Compound  Symmetry  System  Functional  Result  expt.
tetragonal dizirconium silicide  I4/mcm  -  DFT-r2SCAN  ρ_calc 6.01 g cm⁻³; energy above the lowest-energy combination of other phases -46 meV/atom; atomization energy per atom 6.18 eV per atom; DOS at EF 0.44 per eV per atom  density = 6 g/cm³ (C16)
rhombohedral TlHoTe2  R-3m  -  r²SCAN+rVV10  ρ_calc 7.70 g cm⁻³; energy above the lowest-energy combination of other phases -51 meV/atom  density = 7.48 g/cm³ (α-NaFeO2 type, X-ray density)
triclinic CaFe15InSi15O48  P1  -  r²SCAN+U  ρ_calc 4.10 g cm⁻³; energy above the lowest-energy combination of other phases 23 meV/atom  -
orthorhombic VWSn  Cmcm  -  DFT-r2SCAN  ρ_calc 10.66 g cm⁻³; atomization energy per atom 5.23 eV per atom; DOS at EF 0.59 per eV per atom  -
CsRbAl2Te4  C2/c  -  r²SCAN+rVV10  ρ_calc 4.27 g cm⁻³; energy above the lowest-energy combination of other phases 3 meV/atom; atomization energy per atom 3.38 eV per atom  -
cubic Cd2Cr3IrSe8  P4332  -  DFT-r2SCAN  ρ_calc 6.38 g cm⁻³; energy above the lowest-energy combination of other phases 16 meV/atom; atomization energy per atom 3.59 eV per atom  -
Co3GaGe2  P6/mmm  -  DFT-r2SCAN  ρ_calc 7.90 g cm⁻³; energy above the lowest-energy combination of other phases 10 meV/atom; atomization energy per atom 4.25 eV per atom; DOS at EF 0.34 per eV per atom  -
orthorhombic CoNi  Pmma  -  DFT-r2SCAN  ρ_calc 9.19 g cm⁻³; energy above the lowest-energy combination of other phases -9 meV/atom; atomization energy per atom 4.71 eV per atom; DOS at EF 0.55 per eV per atom  -
orthorhombic calcium metatantalate  Amm2  -  DFT-r2SCAN  ρ_calc 6.85 g cm⁻³; atomization energy per atom 7.13 eV per atom  -
cubic Na6O(SO4)2  Fm-3m  -  r²SCAN+rVV10  ρ_calc 2.62 g cm⁻³; energy above the lowest-energy combination of other phases -10 meV/atom; atomization energy per atom 4.18 eV per atom  -
orthorhombic W26C27H  Amm2  spin-restricted  DFT-r2SCAN  ρ_calc 15.04 g cm⁻³; atomization energy per atom 7.77 eV per atom; DOS at EF 0.215 per eV per atom  -
rhombohedral KSr3Ir6O19  R3  -  DFT-r2SCAN  ρ_calc 7.24 g cm⁻³; energy above the lowest-energy combination of other phases 12 meV/atom; atomization energy per atom 4.97 eV per atom; DOS at EF 0.21 per eV per atom  -